We ran HSE on the (110) surface plane of Mg<sub>3</sub>Sc<sub>4</sub>Cu (P4/mmm, No. 123) (slab thickness = 6.9 Å) and found that its work function is 3.35 eV.
When the (100) surface plane of YB (Cmcm, No. 63) (slab thickness = 8.8 Å) is calculated with GGA-PBEsol, the work function is 3.78 eV.
When the (001) surface plane of ordered Sc<sub>0.6</sub>Ga<sub>0.4</sub>N (Immm, No. 71) (slab thickness = 7.7 Å) is calculated with GGA-PBEsol, the work function is 3.11 eV.
When the (11-20) surface plane of Be<sub>2</sub>Zr (P6/mmm, No. 191) (slab thickness = 9.5 Å) is calculated with mTASK, the work function is 3.50 eV.
When the (110) surface plane of Ca<sub>2</sub>LaCu (P4mm, No. 99) (slab thickness = 10.2 Å) is calculated with HISS+SOC, the work function is 2.89 eV.
When the (0001) surface plane of CrPt<sub>3</sub> (P6<sub>3</sub>/mmc, No. 194) (slab thickness = 6.7 Å) is calculated with r²SCAN, the work function is 5.30 eV.
We ran optB86b-vdW on the (001) surface of PdCuSn (I4/mmm) (13.5 Å film) and found that its work function is 4.71 eV.
When the (11-20) surface plane of ZrFeSb (P6<sub>3</sub>mc, No. 186) (slab thickness = 10.8 Å) is calculated with r²SCAN, the work function is 3.96 eV.
When the (100) surface plane of MgLa<sub>2</sub>N<sub>2</sub> (I4/mmm, No. 139) (slab thickness = 9.3 Å) is calculated with HSE, the work function is 2.51 eV.
When the (010) surface plane of Ti<sub>2</sub>VSi<sub>3</sub> (Amm2, No. 38) (slab thickness = 7.5 Å) is calculated with BLYP, the work function is 4.06 eV.
We ran optB88-vdW on the (001) surface plane of SrBiAs (Cmcm, No. 63) (slab thickness = 6.5 Å) and found that its work function is 3.89 eV.
When the (110) surface plane of Y<sub>8</sub>Zn<sub>2</sub>In (C2/m, No. 12) (slab thickness = 4.8 Å) is calculated with GGA-PBEsol, the work function is 3.06 eV.
When the (001) surface plane of NbCo (Pnma, No. 62) (slab thickness = 7.5 Å) is calculated with GGA-PBEsol, the work function is 4.15 eV.
When the (101) surface plane of Ca<sub>2</sub>Rh (I4/mcm, No. 140) (slab thickness = 4.6 Å) is calculated with r2SCAN+SOC, the work function is 2.86 eV.
We ran HSE on the (100) surface plane of YNbSn (P4/nmm, No. 129) (slab thickness = 8.3 Å) and found that its work function is 3.75 eV.
We ran HSE on the (010) surface plane of Ag<sub>4</sub>Al<sub>3</sub> (Cm, No. 8) (slab thickness = 5.9 Å) and found that its work function is 4.09 eV.
We ran r²SCAN on the (11-20) surface plane of WB<sub>2</sub> (tungsten diboride) (R-3m, No. 166) (slab thickness = 7.5 Å) and found that its work function is 4.92 eV.
We ran MS-B86bl on the (101) surface plane of Y<sub>3</sub>AgZn<sub>2</sub> (P4/mmm, No. 123) (slab thickness = 13.4 Å) and found that its work function is 3.23 eV.
We ran N12 on the (110) surface of Zr4FeGa (P4/mcc) (4.6 Å film) and found that its work function is 3.13 eV.
When the (100) surface plane of Ag<sub>2</sub>Zn<sub>3</sub>Ga<sub>2</sub> (C2/m, No. 12) (slab thickness = 8.6 Å) is calculated with GGA-PBEsol, the work function is 4.43 eV.
We ran LDA on the (11-20) surface plane of RbGeVCl<sub>6</sub> (P312, No. 149) (slab thickness = 9.8 Å) and found that its work function is 5.02 eV.
When the (010) surface plane of NbRh (P2<sub>1</sub>/m, No. 11) (slab thickness = 6.8 Å) is calculated with LDA, the work function is 4.85 eV.
We ran GGA-PBEsol on the (110) surface plane of Sc<sub>2</sub>Zr<sub>2</sub>Ag (I4/mmm, No. 139) (slab thickness = 9.0 Å) and found that its work function is 3.52 eV.
We ran GGA-PBEsol on the (100) surface of Cu8P (I4/mmm) (11.3 Å film) and found that its work function is 4.39 eV.